DFT results

formula  system  functional  maximum restoring force on SiF [eV/Å]  SiF height relative to its initial position at maximum force [Å]  θ of ejected SiF (from the normal, on clearing the surface) [degrees]  E$_∥$ of SiF as it clears the surface [eV]  KE_rot + KE_vib of SiF as it clears the surface [eV]  instantaneous kinetic energy of the substrate atoms as the SiF breaks clear [eV]
Si(100)-(2×1), with one Cl on each dimer atom, then modified (Cl replaced by F: 5.1 per nm²)  recoil ejection of SiF from the surface, kick along the outward normal to the group SiF as a whole, which has 3 Si-Si bonds to the surface and whose Si lies 1.93 Å below the highest atom, 1.18 nm² cell at 0 K, one trajectory after a recoil of 8.482 eV  r²SCAN molecular dynamics  4.68  1.19  27  0.18  0.09  0.81